{"formula": "InAlAs2", "sg": "R3m", "case": "temperature: 300, grain: 20, mass of: In, mass: 69.7", "xc": "Boltzmann equation in the hybrid HSE06, with In's mass set to 69.7", "mean lattice thermal conductivity in grains of 20 nm at 300 K by the Boltzmann equation in HSE06, with one element's mass changed [W/(m K)]": 5.22}
{"formula": "stishovite (silica)", "sg": "P4_2/mnm, #136", "case": "temperature: 300, grain: 20, mass of: Si, mass: 103.3", "xc": "Boltzmann equation in the hybrid HSE06, with Si's mass set to 103.3", "mean lattice thermal conductivity in grains of 20 nm at 300 K by the Boltzmann equation in HSE06, with one element's mass changed [W/(m K)]": 17.84}
{"formula": "ordered Ga0.5Al0.5Sb", "sg": "P-4m2, #115", "case": "temperature: 300, grain: 20, mass of: Sb, mass: 74.9", "xc": "Boltzmann equation in the hybrid HSE06, with Sb's mass set to 74.9", "mean lattice thermal conductivity in grains of 20 nm at 300 K by the Boltzmann equation in HSE06, with one element's mass changed [W/(m K)]": 4.54}
{"formula": "lanthanum stannate pyrochlore", "case": "temperature: 300, grain: 20, mass of: La, mass: 45.0", "xc": "Boltzmann equation in the hybrid HSE06, with La's mass set to 45", "mean lattice thermal conductivity in grains of 20 nm at 300 K by the Boltzmann equation in HSE06, with one element's mass changed [W/(m K)]": 2.80}
{"formula": "LaTeCl", "sg": "P4/nmm, #129", "case": "temperature: 300, grain: 20, mass of: Te, mass: 32.0", "xc": "Boltzmann equation in the hybrid HSE06, with Te's mass set to 32", "mean lattice thermal conductivity in grains of 20 nm at 300 K by the Boltzmann equation in HSE06, with one element's mass changed [W/(m K)]": 1.79}
{"formula": "ordered Mg0.2Hg0.8Te", "sg": "I-4, #82", "case": "temperature: 300, grain: 20, mass of: Mg, mass: 200.6", "xc": "Boltzmann equation in the hybrid HSE06, with Mg's mass set to 200.6", "mean lattice thermal conductivity in grains of 20 nm at 300 K by the Boltzmann equation in HSE06, with one element's mass changed [W/(m K)]": 0.47}
{"formula": "ordered ZnSn0.5Ge0.5P2", "sg": "I-4, #82", "case": "temperature: 300, grain: 20, mass of: Sn, mass: 72.6", "xc": "Boltzmann equation in the hybrid HSE06, with Sn's mass set to 72.6", "mean lattice thermal conductivity in grains of 20 nm at 300 K by the Boltzmann equation in HSE06, with one element's mass changed [W/(m K)]": 4.11}
{"formula": "NdScO3", "sg": "Pnma", "case": "temperature: 300, grain: 20, mass of: Sc, mass: 69.7", "xc": "Boltzmann equation in the hybrid HSE06, with Sc's mass set to 69.7", "mean lattice thermal conductivity in grains of 20 nm at 300 K by the Boltzmann equation in HSE06, with one element's mass changed [W/(m K)]": 2.02}